Calculated properties

Q: What does BEEF-vdW give for LaNaOS [P4/nmm]?
A: The CBM effective mass is 0.42 m0.

Task: estimate the DFT-r2SCAN result for Pb2Sb2STe4 [#160] (remark: doubtful: it includes the strain energy of another functional's geometry).
Answer: ΔH_f -0.27 eV per atom

Q: What does DFT-HSE06 give for Zr4SnPN2 [#187]?
A: The V/N is 16.1 Å³ per atom.

Task: estimate the optB88-vdW result for Tl3InP2Sb2 [#5].
Answer: calculated band gap E_g 0.00 eV